Calculated properties

With r²SCAN, we obtain for an O atom (bonded to 1 In and 2 Ga; 2.10 Å from the defect) at an O vacancy holding two H (charge +2; as one H on metal and a hydroxyl; the missing O was bonded to 3 In; nearest metals In at 2.1 Å, In at 2.5 Å, Zn at 2.8 Å, In at 2.9 Å and Zn at 3.4 Å) in In-Ga-Zn oxide (amorphous, 4:2:3 metal atomic ratio) (remark: not checked against measurements; a learned potential made the glass; without the cell's charged background, about 0.2 eV higher per unit of positive charge; with the core hole its sign may differ) an initial-state O 1s binding-energy shift (relative to its element's mean in the defect-free film) of 0.11 eV and an initial-state O 1s binding-energy shift (relative to the same atom without the defect) of 0.11 eV.
Calculations on a C atom (in C9H22N3, which has no bond to the surface; bonded to 3 H and C; one of 4 alike) of reacted N,N'-diisopropyl-N'',N''-dimethylguanidine (turned into C9H22N3 (with H from the slab, with no bond to the surface)) on hydroxylated α-cristobalite SiO$_{2}$(101) (single silanols, 4.9 OH/nm²) (adsorption density 0.61 nm⁻²) with r²SCAN on r²SCAN+rVV10 geometries (remark: other products may be lower) yield a Bader charge of C (ground state) of 0.12 e, a Bader charge of C (with the core hole, counting its charge) of -1.09 e, an adsorbate's gain of Bader electrons with the core hole (which overstates the charge transfer) of 0.05 and a range of the initial-state C 1s shifts over the like atoms (highest less lowest) of 0.58 eV.
With r²SCAN, we obtain for Sc$_{4}$Ir$_{7}$Si$_{6}$ (Im$\bar{3}$m, no. 229) (geometry optimized at the r²SCAN level) a ballistic conductance per area (across the (001) plane) of 0.296 ×10¹⁵ S/m², a ballistic conductance per area (across the (110) plane) of 0.312 ×10¹⁵ S/m² and a ballistic conductance per area (across the (111) plane) of 0.316 ×10¹⁵ S/m².
Calculations on a free-standing [100] nanowire (d = 0.45 nm) of cobalt aluminide (Pm$\bar{3}$m, no. 221) (4 atoms per unit cell, composition Al$_{2}$Co$_{2}$) with GGA-PBEsol yield a share of the bulk's bonds lost in the ideal cut (bonds of up to 2.93 Å) of 50 % and a share of undercoordinated atoms in the ideal cut of 100 %.
With GGA-PBEsol, we obtain for P21/c-phase Hf$_{0.5}$Zr$_{0.5}$O$_{2}$ with 12.5% of cation sites Y, 6.25% of cation sites Ge and 3.12% of O sites vacant to compensate charge (stress-free, Hf$_{13}$Zr$_{13}$Y$_{4}$Ge$_{2}$O$_{62}$ SQS supercell, one configuration) a mean static permittivity (at fixed strain) of 18.6, a lowest principal static permittivity (at fixed strain) of 15.9, a middle principal static permittivity (at fixed strain) of 19.3 and a highest principal static permittivity (at fixed strain) of 20.7.
Calculations on an O dopant on a N site next to a C dopant on a Si site in β-silicon nitride (Cs geometry, charge q = 0) with r²SCAN yield a mean distance from C to 3 N neighbours (for the defect's C) of 1.463 Å, a mean distance from O to 2 Si neighbours (for the defect's O) of 1.639 Å and a net spin moment of 1 μB.
With r²SCAN, we obtain for an Ag dopant on a Hf site in monoclinic hafnium oxide (P2$_{1}$/c, no. 14) (total magnetic moment 1 μB for q = -2 and 0 μB for q = -3) a mass-weighted displacement ΔQ between the charge states (-2/-3) of 4.43 amu^½ Å and a largest displacement of an atom between the charge states (-2/-3) of 0.38 Å.
With r²SCAN-D4//ωB97X-D3(BJ), we obtain for the gas-phase dissociative ionization e⁻ + n-C3F7I → C2F5 + CF2I⁺ + 2 e⁻ (parent molecule: heptafluoro-1-iodopropane) a thermochemical threshold energy at 0 K of 11.49 eV.
Calculations on single Sr atom on suspended graphene with one C vacancy and N substituted at all 3 rim sites (at the first-order saddle point of the penetration path) with r²SCAN+rVV10 yield a distance from the sheet's mid-plane of 0.22 Å, a Bader charge of Sr of 1.53 e, a Hirshfeld moment of Sr of 0.01 μB, a net spin moment of 1 μB, a shortest Sr-C distance of 2.26 Å and a shortest Sr-N distance of 2.28 Å.
With HSE06 ΔSCF, we obtain for the mean line of the regular Si atoms inside the amorphous Si3N4 in a stack of layer of SiO$_{2}$ on top of Si$_{3}$N$_{4}$ (remark: one small model of the interface) a core-level Si 2p binding energy (from the valence band maximum of amorphous Si3N4, calibrated to one measured line) of 100.42 eV.
With TASK, we obtain for an O vacancy with added NH near the interface of amorphous SiO2 on amorphous InGaZnO4 (model 2) (1.3 Å into the amorphous InGaZnO4 from interface 2) (remark: one site in one model; shallow levels aren't counted; the passivant doesn't stay bonded at the defect; includes a wider rearrangement of the stack) a stable charge with the Fermi level at the VBM of amorphous InGaZnO4 of 4 e and a stable charge with the Fermi level at the CBM of amorphous InGaZnO4 of 0.00 e.
Calculations on a single Ru adatom on 1 ML pseudomorphic Au/W(110) with transition-state theory on r²SCAN+rVV10 (remark: not checked against measurements; the added element's arrangement is assumed; the prefactor is assumed, and may be tenfold off) yield a rate per path of exchange with a surface atom (25 °C) of 210 s⁻¹, a rate per path of exchange with a surface atom (100 °C) of 22000 s⁻¹, a rate per path of exchange with a surface atom (250 °C) of 4.5e+06 s⁻¹ and a rate per path of exchange with a surface atom (400 °C) of 8.7e+07 s⁻¹.
With HSE06-D3(BJ)//r²SCAN+rVV10, we obtain for the reaction Mg (adatom) + Ga (top layer) → Mg (top layer) + Ga (adatom) (an adatom's exchange into the top layer) on GaN(10$\bar{1}$0) clean surface (surface supercell of 1.32 nm²) (remark: not checked against measurements) a reaction energy of -1.04 eV.
Calculations on the etch step (*Si)2SiCl2 + Cl(g) → (*Si)SiCl3 + *Si• (Cl• breaking the Si-Si back bond; once the site has reacted with 1 HCl) on (111) surface of silicon with one H atop every top-layer Si atom (cell area 1.15 nm²) with HSE06-D3(BJ)//r²SCAN+rVV10 with a ωB97M-V cluster correction (remark: not checked against measurements; the path was followed in a higher electronic state; without the halogen atom's spin-orbit coupling) yield a reaction energy (from the separated reactants to the product) of -1.70 eV.
Calculations on an O atom (bonded to 1 In, 1 Ga and 1 Zn at 1.83 to 2.18 Å) in a-InGaZnO$_{4}$ (cooling rate 270 K/ps) (defect-free quenched configuration #7) with r²SCAN (remark: such values missed their lab check; a learned potential made the glass) yield a quadrupole coupling C_Q of ¹⁷O of -3.67 MHz and a field-gradient asymmetry η of 0.85.
Calculations on a Bi dopant on a Ta site in B-tantalum pentoxide with r²SCAN yield a unpaired electrons (charge +2) of 0.0, a unpaired electrons (charge +1) of 1, a unpaired electrons (charge 0) of 0.0 and a unpaired electrons (charge -2) of 0.0.
Calculations on O migration by the vacancy mechanism in wurtzite GaN (P63mc) (path: the lowest for long-range travel within one plane, on N's site, paired with a vacancy of N, charge +2) with r²SCAN (remark: the pair may not be bound; a rival form or path lies close; not checked against measurements) yield a migration volume (positive if pressure raises the barrier) of 6.4 Å³, a slope of the migration barrier with tensile biaxial strain in the (001) plane of -94 meV/%, a slope of the migration barrier with tensile strain under uniaxial stress along [100] (minimum over orientations) of -36 meV/% and a slope of the migration barrier with tensile strain under uniaxial stress along [100] (maximum over orientations) of -30 meV/%.
Calculations on a Sc dopant on an Al site in corundum (alumina) (charge state 0) with r²SCAN yield a Bader charge of Al (one atom 3.7 Å from the defect's centre) of 2.51 e, a Bader charge of O (mean over 3 atoms 4.2 Å from the defect's centre) of -1.67 e and a Bader charge of O (mean over 2 atoms 5.0 Å from the defect's centre) of -1.67 e.
Calculations on F on O's site next to interstitial H in monoclinic ZrO2 (P21/c) (charge +1, spin 1/2, on the O site with 3 Zr at a mean 2.09 Å, about C1 symmetry, nucleus: F with 3 Zr at 2.21 to 2.29 Å, 1 H at 2.31 Å and 1 O at 2.49 Å, part of the defect, 2.23 Å from the atom with the most spin) with HSE06 (remark: this charge is never the stable one) yield a net spin on the atom (in its Voronoi cell) of 0.010 electrons.
With r²SCAN, we obtain for Co impurity at the (20$\bar{2}$1) symmetric tilt boundary with [1$\bar{2}$10] tilt axis in hexagonal close-packed Ru (one solute per 0.72 nm² of GB, occupying the Ru site that is most compressed) (remark: this method missed its lab check) a segregation energy from a substitutional site in bulk Ru (negative if bound) of -0.21 eV.
Calculations on the etch step *IrO2 + *O → IrO3(g) (the Ir is an adatom, and takes O from the terrace) on (111) surface of iridium carrying 1.0 O per nm² on the terrace (cell area 1.02 nm²) with rev-vdW-DF2//r²SCAN+rVV10 (remark: not checked against measurements; a higher saddle may lie on the way; the open-shell product is less sure) yield an overall barrier (largest rise from any state to a later one, desorption included) of 3.66 eV.
With r²SCAN+rVV10, we obtain for rutile TiO2 with 1 Y for Ti and 1 P for Ti in 8 formula units (lowest arrangement found, stress-free, space group P1) (remark: not checked against measurements) an effective coordination number of Ti of 4.9, a largest displacement of Ti from its ideal site of 0.27 Å, a mean bond length of P of 1.544 Å, a shortest bond of P of 1.536 Å, an effective coordination number of P of 4 and a largest displacement of P from its ideal site of 0.76 Å.
Calculations on amorphous indium gallium oxide (In:Ga = 1:2 in atomic ratio) with interstitial chlorine (for E$_{F}$ at the CB minimum and ½Cl$_{2}$ as the reservoir, at the position where Cl settles at charge -1 as chloride, with bond distances of 2.38 Å to Ga and of 2.55 and 2.75 Å to In) with HSE06 (relaxed in HSE06) (remark: a learned potential made the glass; not checked against measurements; one site in one model; includes a lasting rearrangement of the glass) yield a formation energy (charge -1) of -0.57 eV.
With ωB97X-D3(BJ), we obtain for gaseous MoO2HCl (name: chlorohydridodioxomolybdenum) a Mo-O distance (center to ligand) of 1.660 Å, a Mo-H distance of 1.702 Å, a Mo-Cl distance of 2.244 Å, a Cl-Mo-H angle of 111 degrees, a Cl-Mo-O angle of 114 degrees and a H-Mo-O angle of 104 degrees.
Calculations on an O atom (bonded to 1 In, 1 Ga and 1 Zn; to 1 In and 2 Ga without the defect; 3.13 Å from the defect) at an O vacancy (charge +2; the missing O was bonded to 3 In and 1 Ga; nearest metals Ga at 2.1 Å, In at 2.3 Å, In at 2.4 Å, In at 2.8 Å and Zn at 2.9 Å) in In-Ga-Zn oxide (amorphous, 3:2:1 metal atomic ratio) with r²SCAN (remark: such values missed their lab check; a learned potential made the glass; includes a lasting rearrangement of the glass) yield a quadrupole coupling C_Q of ¹⁷O of 4.85 MHz and a field-gradient asymmetry η of 0.52.
Calculations on an O atom (bonded to 2 Ge at 1.76 Å with an angle of 143°; 1.7 Å into the Ge from the interface) in a stack of GeO$_{2}$/Ge(001) stack (structure 2) with r²SCAN ΔSCF on HSE06 geometries (remark: atoms' shifts narrowly missed their lab check; one small model of the interface; includes this model's interface dipole) yield a core-level O 1s binding-energy shift (relative to the mean line inside the amorphous GeO2) of -1.15 eV.
Calculations on gaseous RuHCl2 (name: dichlorohydridoruthenium) with ωB97M-V//ωB97X-D3(BJ) yield a Ru 4d share of the extra electron's orbital in the relaxed anion of 79 %, a Cl 3p share of the extra electron's orbital in the relaxed anion of 12 %, a Ru 5s share of the extra electron's orbital in the relaxed anion of 8 % and a root-mean-square radius of the extra electron's orbital in the relaxed anion of 1.4 Å.
Calculations on L12 zirconium trialuminide (Pm$\bar{3}$m, no. 221) (geometry optimized at the r²SCAN level) with r²SCAN yield a mean Fermi velocity of 9.19 ×10⁵ m/s.
Calculations on gaseous [AlMe2Cl]2 (name: chlorodimethylaluminium dimer) with ωB97M-V//ωB97X-D3(BJ) (remark: not checked against measurements) yield an adiabatic electron affinity (the anion is rearranged) of 0.28 eV.
Calculations on an In atom (bonded to 5 O; 3.22 Å from the defect) at interstitial H (charge -1; as a hydroxyl; nearest metals In at 2.6 Å, In at 2.6 Å, In at 2.8 Å, In at 2.9 Å and In at 3.0 Å) in In-Ga-Zn oxide (amorphous, 10:1:1 metal atomic ratio) with HSE06 on r²SCAN geometries (remark: such values missed their lab check, which had only other elements; a learned potential made the glass; it may ionize in a larger cell; metals trap two of the electrons, and in HSE06 such forms are almost never as stable as charge +1; includes a lasting rearrangement of the glass) yield a quadrupole coupling C_Q of ¹¹⁵In of 235 MHz.
Calculations on the reaction [C2H5O]* + RuCp2 → C5H5* + [C2H5O]Ru(C5H5) (RuCp2 = bis(cyclopentadienyl)ruthenium) at a full inhibitor layer of ethanol (bound by EtOH → C2H5O* + ½ H2; 4.7 per nm²), less one molecule per cell, on clean Cu(111) (1.48 nm² surface unit cell, gas-phase pressure of 10 Pa) with transition-state theory on r²SCAN+rVV10 (remark: not checked against measurements; a lower path may exist; an inhibitor lifts off the surface, over an unknown barrier; from a constrained structure, not a true saddle; the true top may be higher; with estimated vibrations) yield a log10 of the prefactor of the reaction from the adsorbed state in s⁻¹ (250 °C) of 12.7 and a log10 of the rate constant of the reaction from the adsorbed state in s⁻¹ (250 °C) of -14.2.
Calculations on a Cl atom (bonded to Si, and to Rh of the surface; one of 3 alike) of intact adsorbed SiCl4 on bare Rh(111) (coverage 1.01 per nm²) with PBEsol ΔSCF on r²SCAN+rVV10 geometries (remark: its lab check passed, but had no case like this; at best metastable, as a reacted form is lower) yield a core-level Cl 2p3/2 binding energy (from the Fermi level, calibrated to one measured line) of 200.27 eV.